Calculated properties

| Crystal | Case | Functional | Remark | Result |
|---|---|---|---|---|
| silicon (100)-(2×1) with a single fluorine on each dimer atom | etch step (*Si)SiF3 + *Ge-F → *Si + *Ge + SiF4(g) (SiF4 leaving, with a neighbour's F; once the site has reacted with 2 F2; Ge in place of one of the site's Si neighbours), surface unit cell of 1.18 nm² | transition-state theory on RPBE//r2SCAN+rVV10 | r2SCAN+rVV10 missed its lab check on barriers | log10 of the rate constant for crossing the barrier (in s⁻¹) at 25 °C 4.8; log10 of the rate constant for crossing the barrier (in s⁻¹) at 250 °C 8.4; log10 of the rate constant for crossing the barrier (in s⁻¹) at 600 °C 10.3 |
| clean Si(001) 2×1 | reaction Si3H8(g) → SiH(SiH3)2* + H* (dissociative adsorption) at neighbouring atoms of two dimers in one row (bare Ge and bare Ge), surface cell area 2.36 nm² | transition-state theory on HSE06-D3(BJ)//r2SCAN+rVV10 | r2SCAN+rVV10 missed its lab check on barriers; a state with two lone dangling bonds may have a lower, spin-polarized form | log10 of the rate constant in s⁻¹ from the adsorbed state at 800 °C 9.7; log10 of the rate constant in s⁻¹ from the adsorbed state at 1000 °C 10.1 |
| amorphous SiO2 with 4.1 OH per nm² | reaction O-H* + SiMe3(OMe) → O-SiMe2(OMe)* + CH4 (first ligand exchange), 1.45 nm² cell | transition-state theory on rev-vdW-DF2//r2SCAN+rVV10 | r2SCAN+rVV10 missed its lab check on barriers; a higher saddle may lie on the way; one patch of a glass that a learned potential made; the reference surface relaxed to a lower form | log10 of the rate constant in s⁻¹ from the adsorbed state at 100 °C -9.8; log10 of the rate constant in s⁻¹ from the adsorbed state at 200 °C -5.2; log10 of the rate constant in s⁻¹ from the adsorbed state at 300 °C -2.2; log10 of the rate constant in s⁻¹ from the adsorbed state at 400 °C -0.1 |
| β-phase Si3N4 (0001) surface functionalized with NH2 at 6.0 groups/nm² and NH at 6.0 groups/nm² | etch step (*N)2(*NH)Si(OH) + HF(g) + H2O(g) → (*N)2SiF(OH)···*NH2 + H2O(g) (HF adding across the Si-N back bond (to *NH), with H2O as the proton's relay), 1.50 nm² supercell | transition-state theory on HSE06-D3(BJ)//r2SCAN+rVV10 | r2SCAN+rVV10 missed its lab check on barriers; the products lie above the transition state | log10 of the rate constant in s⁻¹ for reaction from the adsorbed state at 25 °C -8.6; log10 of the rate constant in s⁻¹ for reaction from the adsorbed state at 250 °C 0.1; log10 of the rate constant in s⁻¹ for reaction from the adsorbed state at 600 °C 4.8 |
| bare Ge(100)-p(2×2), buckled-dimer reconstruction | reaction MoO2Cl2 → MoO2Cl* + Cl* (dissociative adsorption), surface cell area 1.28 nm² | transition-state theory on rev-vdW-DF2//r2SCAN+rVV10 | r2SCAN+rVV10 missed its lab check on barriers | log10 of the rate constant in s⁻¹ from the adsorbed state at 100 °C 11.0; log10 of the rate constant in s⁻¹ from the adsorbed state at 200 °C 11.4; log10 of the rate constant in s⁻¹ from the adsorbed state at 300 °C 11.6; log10 of the rate constant in s⁻¹ from the adsorbed state at 400 °C 11.8 |
| Mo(110) with 8.0×10¹⁴ O/cm² on its terrace | etch step *MoO + *O → MoO2(g) (the Mo is an adatom, and takes O from the terrace), surface unit cell of 1.12 nm² | transition-state theory on RPBE//r2SCAN+rVV10 | not checked against measurements; the products lie above the transition state | log k (k in s⁻¹) for barrier crossing from the initial state at 25 °C 4.3; log k (k in s⁻¹) for barrier crossing from the initial state at 250 °C 8.2; log k (k in s⁻¹) for barrier crossing from the initial state at 600 °C 10.3 |
| hydroxylated monoclinic HfO2(-111) with 2.3 terminal and 2.3 bridging OH/nm² | reaction O-Hf(C5H5)(NMe2)2* + O3 → O-Hf(NMe2)2(C5H5O3)* (oxidant's insertion; following O-H* + HfCp(NMe2)3 → O-Hf(C5H5)(NMe2)2* + HNMe2; the grafted Hf is bonded to two O of the surface), surface cell area 1.31 nm² | transition-state theory on r2SCAN+rVV10 | not checked against measurements; a barrierless path may exist; one determinant describes ozone poorly | log10 of the rate constant in s⁻¹ from the adsorbed state at 300 °C 9.2; log10 of the rate constant in s⁻¹ from the adsorbed state at 400 °C 9.6 |
| Ru(0001) with 1.0 O per nm² on its terrace | etch step *RuO2 + *O → RuO3(g) (the Ru is an adatom, and takes O from the terrace), 1.01 nm² cell | transition-state theory on r2SCAN+rVV10 | not checked against measurements; a higher saddle may lie on the way; the products lie above the transition state | log10 of the rate constant for crossing the barrier (in s⁻¹) at 25 °C -7.0; log10 of the rate constant for crossing the barrier (in s⁻¹) at 250 °C 1.7; log10 of the rate constant for crossing the barrier (in s⁻¹) at 600 °C 6.3 |
| bare GaP(110) | reaction Te (adatom) + P (top layer) → Te (top layer) + P (adatom) (an adatom's exchange into the top layer), surface cell area 1.25 nm² | transition-state theory on rev-vdW-DF2//r2SCAN+rVV10 | not checked against measurements; a lower path may exist | log10 of the rate constant in s⁻¹ at 400 °C 0.0; log10 of the rate constant in s⁻¹ at 550 °C 2.3; log10 of the rate constant in s⁻¹ at 700 °C 4.0 |
| AlN(10-10), with one NH2 on each top Al and one H on each top N | reaction N-H* + SiMe3(NMe2) → N-SiMe3* + HNMe2 (first ligand exchange), 0.93 nm² cell | transition-state theory on ωB97M-V//r2SCAN+rVV10 | r2SCAN+rVV10 missed its lab check on barriers | log10 of the rate constant in s⁻¹ from the adsorbed state at 100 °C -12.7; log10 of the rate constant in s⁻¹ from the adsorbed state at 200 °C -7.4; log10 of the rate constant in s⁻¹ from the adsorbed state at 300 °C -3.9; log10 of the rate constant in s⁻¹ from the adsorbed state at 400 °C -1.4 |
| Ge(110) surface covered with adsorbed hydrogen | reaction H* + H* → H2(g) (recombinative desorption) at two bonded surface atoms (Ge-H and Sn-H), surface cell area 1.36 nm² | transition-state theory on r2SCAN+rVV10 | this method missed its lab check on barriers; a higher saddle may lie on the way; the surface rearranged as it relaxed | log10 of the rate constant in s⁻¹ at 300 °C -2.8; log10 of the rate constant in s⁻¹ at 400 °C -0.4; log10 of the rate constant in s⁻¹ at 500 °C 1.5 |
| otherwise clean GaAs(111)A-2×2 | reaction C2H5* → H* + C2H4(g) (β-hydride elimination; the group's β H atom goes to a surface Ga atom that is two bonds from its site) at two bonded surface atoms (Ga-C2H5 and bare As), surface cell area 1.66 nm² | transition-state theory on RPBE//r2SCAN+rVV10 | not checked against measurements | log10 of the rate constant in s⁻¹ at 400 °C 0.8; log10 of the rate constant in s⁻¹ at 550 °C 3.0; log10 of the rate constant in s⁻¹ at 700 °C 4.6 |